Simulation summary

trigonal ordered Cd₀.₂Zn₀.₈Te (P3m1, trigonal); LDA; calculated band gap E_g: 0.76 eV